At the r2SCAN-D4/SMD//B3LYP-D4 level, the cleavage of the Si–Si bond in the Si cluster model SiH2(OH)-SiH3 by aqueous F⁻ (associative pathway, 3 additional explicit waters, etchant concentration 1 mol/L) (remark: this method missed its lab check; in ωB97M-V/SMD it lies below a neighboring minimum, so is no barrier from that side) shows a Gibbs free energy of TS3 (H transfer) relative to the separated reactants at 25 °C of 34.1 kJ mol⁻¹.
At the r²SCAN level, an O atom (bonded to 1 Ga and 2 Zn; to 2 Ga and 2 Zn without the defect; 2.97 Å from the defect) at interstitial H (charge +1; as a hydroxyl; nearest metals In at 2.6 Å, Zn at 2.6 Å, In at 2.6 Å, Ga at 2.7 Å and Zn at 2.9 Å) in InGaZnO4 (amorphous, quench rate = 3 K/ps) (remark: not checked against measurements; a learned potential made the glass; includes a lasting rearrangement of the glass; without the cell's charged background, about 0.2 eV higher per unit of positive charge; with the core hole its sign may differ) shows an initial-state ΔBE(O 1s) vs. the O mean in the defect-free film of -0.64 eV and an initial-state O 1s core-level binding energy shift relative to the same atom in the defect-free structure of -0.79 eV.
At the PBEsol level, an adsorbed Mo monomer on a pseudomorphic Ag double layer on Ru(0001) (remark: not checked against measurements; the adatom is metastable, as it's lower once it enters or rearranges the surface; the added element's arrangement is assumed) shows an adatom migration barrier for hopping in the most favorable direction of 0.035 eV.
At the PBEsol (partly with r2SCAN force constants) + T-matrix and Boltzmann transport level, a N dopant on an O site (NO) in monoclinic Ga2O3 (neutral defect with 1 unpaired electron on the three-coordinate oxygen site (two bonds to tetrahedral gallium), at 1×10²⁰ cm⁻³, orientationally averaged) (remark: the same calculation in r2SCAN missed its lab check; leaves out scattering by the defect's spin or reorientation; probably a little high, from the phonon mesh) shows a relative decrease in lattice thermal conductivity κL at 300 K of 2.7 % and a thermal resistivity increment ΔW (300 K) of 1.7 m K/kW.